anatase TiO2 in I41/amd, +2% uniaxial strain along [110], other dimensions held / PET-OMat-S+D3(BJ) (machine-learned potential) / strain energy E_s 4.368 meV per atom / applied uniaxial stress (σ > 0 for tension) 5.951 GPa